Compound; System; Method; Average bond distance r(W–F) [Å]; Average tungsten–oxo bond length [Å]; Average W–OH₂ bond length [Å]; Number of H-bonds donated by the solute to the outer waters; Number of hydrogen bonds accepted from outer-sphere water molecules
[WOF4(H2O)] in aqueous solution; octahedral, S = 0; B3LYP-D4/C-PCM with 12 explicit outer waters; 1.887; 1.702; 2.200; 2; 2